## Si(110), with one H on each top Si atom, surface Si atom (bonded to H and 2 Si, and to O of the adsorbate; 1.4 Å above the adsorbate-free surface's top heavy atom) beside reacted RuO4 (split into HO3Ru (with H from the slab, on Si) and O (on Si)), coverage 0.80 per nm²
r2SCAN ΔSCF on r2SCAN+rVV10 geometries results
remark: its lab check passed, but had no case like this; other products may be lower
Si 2p3/2 binding energy (referenced to the vacuum level of the adsorbate-free surface, calibrated to one measured line): 104.08 eV
Si 2p3/2 BE shift from the substrate signal: 0.20 eV
Si 2p3/2 core-level shift excluding final-state screening, relative to the same line of the substrate: -0.50 eV
final-state component of the Si 2p3/2 CLS (referenced to the substrate line): 0.70 eV